Cs₃CoCl₅ (I4/mcm) was studied in r2SCAN+U+rVV10, where its mass density equals 3.53 g/cc and its decomposition energy (negative if stable) equals -13 meV/atom. PrSiB₃ (I4̄m2) (spin polarisation off) was studied in PBE, where its mass density equals 5.04 g/cc and its Fermi-level density of states equals 0.22 per eV per atom. Hg-1234 (Ba₂Ca₃Cu₄HgO₁₀) was studied in r2SCAN, where its mass density equals 5.91 g/cc, its decomposition energy (negative if stable) equals 2 meV/atom and its E_coh equals 4.67 eV atom⁻¹. Within r2SCAN+rVV10, Cs₂(N₃)Br (P4/mbm) is found to have a mass density of 4.03 g/cc, a decomposition energy (negative if stable) of -7 meV/atom and an E_coh of 3.77 eV atom⁻¹. RbInSn₂Se₆ (P1) was studied in r2SCAN+rVV10, where its mass density equals 4.84 g/cc, its decomposition energy (negative if stable) equals 7 meV/atom and its E_coh equals 3.37 eV atom⁻¹. As measured, RbInSn2Se6 (trigonal) has a density of 4.832 g/cm³ (single crystal, calculated from X-ray cell). tungsten trioxide (P2₁2₁2₁) was studied in r2SCAN+D4, where its mass density equals 7.40 g/cc. In the lab, WO3 (P21/c) shows a density of 7.16 g/cm³ (crystalline, approximate). Cs₂MnF₅ (P4/mmm) was studied in r2SCAN, where its mass density equals 3.98 g/cc, its decomposition energy (negative if stable) equals -29 meV/atom and its E_coh equals 4.16 eV atom⁻¹. Within r2SCAN+rVV10, MnCrO4 (Cmcm) is found to have a mass density of 4.00 g/cc, a decomposition energy (negative if stable) of 152 meV/atom, an E_coh of 5.11 eV atom⁻¹ and a Fermi-level density of states of 0.04 per eV per atom. Ba₃NiC₂(CN)₂ (P2₁/m) was studied in PBE, where its mass density equals 4.20 g/cc, its decomposition energy (negative if stable) equals -37 meV/atom and its E_coh equals 5.64 eV atom⁻¹. Within r2SCAN, Rb₂NaLuF₆ (Fm3̄m) is found to have a mass density of 4.77 g/cc and an E_coh of 4.79 eV atom⁻¹. CaLa₃Mn₄O₁₂ (Pm) was studied in r2SCAN, where its mass density equals 6.23 g/cc, its decomposition energy (negative if stable) equals -9 meV/atom, its E_coh equals 5.98 eV atom⁻¹ and its Fermi-level density of states equals 0.09 per eV per atom. zinc tin phosphide (P4̄m2) was studied in r2SCAN+rVV10, where its mass density equals 4.57 g/cc and its E_coh equals 3.32 eV atom⁻¹. Measurements on ZnSnP2 (chalcopyrite, I-42d) find a density of 4.53 g/cm³ (from lattice constants). Ce2Ir7 (R-3m) was studied in PBE, where its mass density equals 16.70 g/cc, its decomposition energy (negative if stable) equals 12 meV/atom, its E_coh equals 7.20 eV atom⁻¹ and its Fermi-level density of states equals 1.07 per eV per atom. BaMnPdAs₂ (P4/mmm) was studied in r2SCAN, where its mass density equals 6.46 g/cc, its decomposition energy (negative if stable) equals 29 meV/atom, its E_coh equals 3.91 eV atom⁻¹ and its Fermi-level density of states equals 0.32 per eV per atom. Within PBE, Fe₂ZnN (P6₃/mmc) is found to have a mass density of 7.51 g/cc, a decomposition energy (negative if stable) of 82 meV/atom, an E_coh of 4.08 eV atom⁻¹ and a Fermi-level density of states of 0.36 per eV per atom. Within r2SCAN, Sr₅Pd₂Pb (I4/mcm) is found to have a mass density of 5.27 g/cc, a decomposition energy (negative if stable) of 12 meV/atom, an E_coh of 3.09 eV atom⁻¹ and a Fermi-level density of states of 0.58 per eV per atom. Na₂Li₃Si₂H₁₃ (P321) was studied in r2SCAN, where its mass density equals 1.13 g/cc, its decomposition energy (negative if stable) equals 63 meV/atom and its E_coh equals 2.47 eV atom⁻¹. Within r2SCAN, YRhIn₅ (P4/mmm) is found to have a mass density of 7.97 g/cc, a decomposition energy (negative if stable) of -24 meV/atom, an E_coh of 3.62 eV atom⁻¹ and a Fermi-level density of states of 0.30 per eV per atom. MnSnTe₅ (I4̄) was studied in r2SCAN+rVV10, where its mass density equals 5.75 g/cc and its E_coh equals 2.98 eV atom⁻¹. Within r2SCAN, La2Zn8Al9 (R-3m) is found to have a mass density of 5.21 g/cc, an E_coh of 2.96 eV atom⁻¹ and a Fermi-level density of states of 0.353 per eV per atom. magnesium sulfate (I4̄) was studied in PBE, where its mass density equals 1.86 g/cc, its decomposition energy (negative if stable) equals 9 meV/atom and its E_coh equals 4.75 eV atom⁻¹. Experimentally, MgSO4 (orthorhombic) has a density of 2.93 g/cm³. Experimentally, MgSO4 (phase not stated) has a cohesive energy of 2708.1 kJ/mol (298 K). CoRhAs (Pnma) was studied in r2SCAN, where its mass density equals 10.13 g/cc, its decomposition energy (negative if stable) equals 115 meV/atom, its E_coh equals 4.60 eV atom⁻¹ and its Fermi-level density of states equals 0.52 per eV per atom. CaAl2Ge2 (P-3m1) was studied in r2SCAN, where its mass density equals 3.69 g/cc, its decomposition energy (negative if stable) equals -136 meV/atom, its E_coh equals 3.89 eV atom⁻¹ and its Fermi-level density of states equals 0.05 per eV per atom. Cs₂KPbF₅ (I4mm) was studied in r2SCAN, where its mass density equals 4.97 g/cc, its decomposition energy (negative if stable) equals 7 meV/atom and its E_coh equals 3.83 eV atom⁻¹.